Calculated properties

| compound | case | method | remark | Pt-C bond length (min) [Å] | longest Pt-C bond distance [Å] | height above the topmost non-hydrogen atom of the adsorbate-free surface [Å] |
|---|---|---|---|---|---|---|
| O-covered Pt(111) (0.25 ML, fcc sites, 2×2) | Pt atom (in C9H15Pt; bonded to 8 C) of the adsorbed product of the step Pt(MeCp)Me3 → C9H15Pt* + H* (Pt(MeCp)Me3 dissociates at a C-H bond of the ring's methyl), adsorbate coverage of 0.94 per nm² | r²SCAN+rVV10 | the program warned about the relaxation's electronic state; the product may have lower forms | 2.05 | 2.48 | 3.5 |